Simulation summary

W3Cu (Immm)
functional: DFT (PBEsol)
volume: 15 Å³/atom

InBAl3N5 (R3m)
functional: DFT-LDA
harmonic average of the effective mass of holes over crystal directions: 0.706 m_0

Zn2Ga2O5 (R3m), (10-10) plane strained biaxially by +3%
functional: MACE-MPA-0 (machine-learned potential)
remark: without LO-TO splitting
highest phonon wavenumber at q = 0 (without LO–TO splitting): 628 1/cm

AgHg2GaSe4 (I-42m)
functional: optPBE-vdW
volume: 29 Å³/atom